Calculations on Sc₂Hf₅ZrN₈ (I4/mmm, #139) ((110)-plane biaxial strain: -3%) with MACE-MPA-0 (machine-learned potential) yield a strain energy of 41.94 meV/atom and a mean in-plane stress σ_∥ (positive = tensile) of -20.98 GPa.

Calculations on Tl₃WO₃F₃ (R3, #146) (under an applied pressure of 4 GPa) with BEEF-vdW yield a conduction-band effective mass of 0.74 m0.

Calculations on Sn3Pb3S2Te4 (Pm) (-1% uniaxial strain along [100]) with HSE06 yield a longest Sn bond length in the first coordination shell of 3.517 Å.

With PBEsol, we obtain for La2Rh4FeSb3 (P-4m2) (on the lattice of La2Rh4FeAs3) a calculated VBM–CBM gap of 0.00 eV.